Simulation summary

Within PBE+D3(BJ), Cd2ZnTe3 (I-4m2) is found to have a cell volume per atom of 32.3 Å³ per atom.